NaCd2GaSe4 (sodium cadmium gallium selenide) (space group #31) was studied in PBEsol (remark: doubtful), where its static εr equals 9.7. Within PBEsol, CaSiPAs (space group I212121) (remark: doubtful) is found to have a static εr of 24.0. CdBa2TeO6 (space group #148) ((0001) biaxial strain, ε = +3.6%) was studied in r²SCAN, where its static εr equals 19.1. GaAgSe2O8 (space group #12) ((001) biaxial strain, ε = -3%) was studied in PBEsol, where its static εr equals 10.7. Within PBEsol, BaSrIn4O8 (barium strontium indium oxide) (space group #6) is found to have a static εr of 13.6. Within r²SCAN, KNa2LaI6 (space group R3) is found to have a static εr of 6.5. Na2PbSe2 (sodium lead selenide) (space group #164) was studied in PBEsol, where its static εr equals 31.5. Rb2InGaH4 (space group Amm2) (on the lattice of K2InGaH4) was studied in r²SCAN, where its static εr equals 7.6. Within r2SCAN+D3(BJ), NaAlH4 (space group Cmcm) is found to have a static εr of 6.1. Within LDA, AgAlS2 (silver aluminum sulfide) (space group #115) is found to have a static εr of 8.2. Ag2Al2S3Se (space group C2) was studied in PBEsol, where its static εr equals 8.7. Sr2Ba2SbBr5 (space group #71) was studied in PBEsol, where its static εr equals 9.2. Within r²SCAN, LaBaNO (space group #8) (remark: doubtful) is found to have a static εr of 73.4. Within r²SCAN, NaKCsH2F (space group #107) is found to have a static εr of 10.1. Li2S (space group Pnma) (-1.5% biaxial strain in the (100) plane, other dimensions held) was studied in PBEsol, where its static εr equals 12.5. Within PBEsol, PNSe (space group #145) is found to have a static εr of 12.6. TaCu3S2Te2 (space group #35) (-3% uniaxial deformation along [010]) was studied in r²SCAN, where its static εr equals 7.7. Within PBEsol, LaLuO3 (lanthanum lutetium oxide) (space group #187) is found to have a static εr of 14.0. As measured, LaLuO3 (perovskite, Pnma) has a static permittivity of 22 (single crystal). In2ZnSeS3 (space group #8) was studied in r²SCAN, where its static εr equals 9.5. Within PBEsol, pyrite-type GeN2 ((001) biaxial strain, ε = +1%) is found to have a static εr of 16.5. Within r2SCAN+D3(BJ), CsMgTlF4 (cesium magnesium thallium fluoride) (space group #107) is found to have a static εr of 15.6. Sr2C3 (space group Pnnm) was studied in PBEsol, where its static εr equals 11.4. Within r²SCAN, Na3LiSr2O4 (sodium lithium strontium oxide) (space group #8) ((100) biaxial strain, ε = +1%) is found to have a static εr of 12.7. Within PBEsol, Cs2B2ZrO6 (space group #166) (remark: doubtful: it relaxed to a cell whose proportions differ from the given one's by over 8%) is found to have a static εr of 9.1. Within PBEsol, Al2Ga3BP6 (space group #156) (remark: doubtful) is found to have a static εr of 11.8. Within PBEsol, TaCaNO2 (space group #99) is found to have a static εr of 32.6. Within r²SCAN, NaKAsH (space group #156) is found to have a static εr of 11.5. alpha-VBiPbO5 was studied in PBEsol, where its static εr equals 24.6. Within r2SCAN+D4, 2H-SiC (space group P63mc) (+1.5% shear strain between [1-100] and [11-20]) is found to have a static εr of 10.0. In experiments on unstrained SiC (α, wurtzite type, P63mc), the static permittivity is 10.2. Within r²SCAN, GaAsO4 (space group F-43m) is found to have a static εr of 4.9. Within r2SCAN+D3(BJ), GaIn3TeS3 (space group #6) ((001) biaxial strain, ε = +1.5%) is found to have a static εr of 17.6. Within PBEsol, FrGaO2 (francium gallium oxide) (space group #122) is found to have a static εr of 13.8.